{"formula": "reaction Ta(N(CH3)2)5(NH)* → Ta(N(CH3)2)4(NH)* + N(CH3)2* on N-terminated ε-TaN(10-11)", "xc": "rev-vdW-DF2", "Ta-N bond length in the transition state (breaking bond) [angstrom]": 2.98, "rigid-slab imaginary frequency at the first-order saddle point, given as a positive number [cm-1]": 176, "total net Bader charge of the adsorbed species in the TS geometry [e]": -1.20, "ZPE(TS) − ZPE(reactant state) [eV]": -0.05}
{"formula": "one Ta atom on free-standing monolayer 1H-WSe2 with O in place of one Se of the upper face", "xc": "RPBE on r2SCAN+rVV10 geometries", "remark": "not checked against measurements; the highest hop lies on one face, not in the crossing; assumes that the spin changes freely; a lower state that displaces an atom of the sheet isn't counted", "through-sheet diffusion barrier from the deepest site [eV]": 2.26}